Simulation summary

Task: estimate the PBE result for the (100) facet of AlGa2NAs2 [I-4m2] (5.7 Å thick).
Answer: electron work function 4.71 eV

Q: What does r2SCAN give for the (010) facet of ZrTiCrN3 [Imm2] (6.6 Å thick)?
A: The electron work function is 3.00 eV.

Task: estimate the revPBE result for the (100) facet of WGeSi [Cmmm] (9.2 Å thick).
Answer: electron work function 4.28 eV

Q: What does LDA give for the (11-20) facet of EuGe2-type calcium disilicide (15.5 Å thick)?
A: The electron work function is 4.12 eV.

Task: estimate the PBE result for the (001) surface of Sr2FeO4 [I4/mmm] (12.4 Å film).
Answer: electron work function 2.48 eV

Q: What does r2SCAN+SOC give for the (100) facet of Cu2ThSi2 [P4/nmm] (4.1 Å thick)?
A: The electron work function is 4.11 eV.

Q: What does LDA give for a freestanding sheet of CdI2-type ferrous bromide (1-layer)?
A: The electron work function is 5.06 eV.

Task: estimate the LDA result for a freestanding sheet of VTiTe4 [P2/m] (1-layer).
Answer: electron work function 4.88 eV

Q: What does optB88-vdW give for the (110) surface of rock-salt ZrN [Fm-3m] (11.2 Å film)?
A: The electron work function is 3.24 eV.
In the lab, ZrN (Fm-3m) shows a work function of 3.9 eV.

Q: What does PBEsol give for a (111) slab of InSc3 (≈8 Å thick, In → Al substitution at the outermost In sites)?
A: The electron work function is 3.75 eV.

Q: What does PBEsol give for a freestanding sheet of W6PS5Se6 (pair in the middle configuration) (remark: doubtful)?
A: The electron work function is 5.09 eV.

Task: estimate the r2SCAN+rVV10 result for a sheet of FeI2 [P-3m1] (1 layer).
Answer: electron work function 5.00 eV